Calculated properties

* Zr6NO2 in Pnnm, neutral N vacancy, 36-atom cell, from the pure elements: LDA (remark: doubtful: it includes the strain energy of another functional's geometry) E_f 4.89 eV